Simulation summary

[HSE06 on r²SCAN geometries] a-In-Ga-O (cation ratio In:Ga = 1:5), Ga atom (neighbours O at 1.79, 1.88 and 2.00 Å; H at 1.53 Å; nearest metal Ga at 3.01 Å; 1.53 Å from the defect) at an O vacancy holding one H (charge +1; as H on metal; the missing O was bonded to 3 Ga; nearest metals Ga at 2.0 Å, Ga at 2.2 Å, Ga at 2.7 Å, Ga at 3.0 Å and Ga at 3.3 Å) (remark: such values missed their lab check; a learned potential made the glass; includes a lasting rearrangement of the glass): quadrupole interaction constant C_Q of the ⁷¹Ga nucleus = -37.3 MHz, electric field gradient asymmetry parameter = 0.77